Calculated properties

1. low-density non-crystalline InGaZnO4 (mass density 4.75 g/cm³), O atom (bonded to 1 In, 1 Ga and 1 Zn at 1.85 to 2.11 Å), defect-free, quenched sample 4: LAK on r²SCAN geometries (remark: such values missed their lab check; a learned potential made the glass) C_Q(¹⁷O) 2.82 MHz